Crystal  Space group  Case  Functional  Shortest Ge-Ge distance (among the unstrained crystal's neighbours, at the highest stress) [Å]  Longest Ge-Ge distance (among the unstrained crystal's neighbours, at the highest stress) [Å]
Ge  Fd-3m, cubic  (111)[11-2] shear at a constant hydrostatic pressure of 4 GPa, other stress components relaxed, stress and strain relative to the hydrostatic state  r²SCAN  2.41  2.46